Computed values

PBE+D2 run on YScAl2N4 [#47] (remark: doubtful: the cell and its end members may not have kept one structure) finished: ΔH_mix relative to YSc3N4 (Pmmm) and YAl3N4 (Pmmm) = 143.0 meV/atom